{"compound": "KCu2BiCl6", "space_group": "R-3", "system": "neutral Bi-site vacancy, 40-atom cell", "method": "HSE06", "calculated largest Eg near the Fermi energy [eV]": 2.225, "calculated energy separation between the highest filled and lowest empty states [eV]": 0.288, "total magnetic moment per cell [μB]": 3, "highest spin magnetic moment among all atomic sites [μB]": 0.365}
{"compound": "InAlBP3", "space_group": "Pmn2_1", "system": "Sn-for-In substitution, 1 in 4", "method": "HSE06", "calculated largest Eg near the Fermi energy [eV]": 0.593, "calculated energy separation between the highest filled and lowest empty states [eV]": 0.000}